compound; space group; system; theory; remark; result
monoclinic Zr2Mo3Ge4; P21/c; (010)-oriented surface, 10.2 Å thin film; r²SCAN+SOC; -; average DOS within approximately ±0.2 eV of the Fermi level 0.572 states/eV per atom
orthorhombic MgY3Ir3Zn2; Amm2; -; r²SCAN+SOC; doubtful: it includes the strain energy of another functional's geometry; enthalpy of formation -0.71 eV atom⁻¹
hexagonal Ba2SrAu6; P6/mmm; (10-10)-oriented surface, 21.4 Å thin film; HISS; -; theoretical energy band gap 0.00 eV
tetragonal V2Al; I4/mmm; neutral point defect v_{V}, 27 atoms/cell; PBEsol; -; average DOS within approximately ±0.4 eV of the Fermi level 0.987 states/eV per atom